Simulation summary

Within HSE06 on r2SCAN geometries, an O atom (bonded to 3 Ga; 2.86 Å from the defect) at interstitial H (charge +1; as a hydroxyl; nearest metals Ga at 2.4 Å, In at 2.5 Å, In at 2.5 Å, Zn at 2.7 Å and Ga at 2.9 Å) in amorphous In-Ga-Zn-O (In:Ga:Zn = 1:3:2) (remark: such values missed their lab check; a learned potential made the glass) is found to have a ¹⁷O quadrupole coupling constant (C_Q) of 6.06 MHz. Within DFT (r2SCAN), a pair of substitutional titanium (replacing rhodium) and interstitial hydrogen atoms in Rh (elemental rhodium) in Fm-3m, No. 225 (cell with 108 lattice sites, defect–defect distance 3.31 Å, 3 bridging host atoms, H 6-fold coordinated to Rh) (remark: not checked against measurements) is found to have a binding energy (positive for attraction) of 0.043 eV.